First-principles data

Calculations on Zr3Mo in Imma, orthorhombic with HSE06 hybrid DFT yield a computed band gap E_g of 0.00 eV.
With r2SCAN+SOC, we obtain for YRu2Zn2C in P4/mmm, tetragonal a formation energy per atom of -0.35 eV per atom.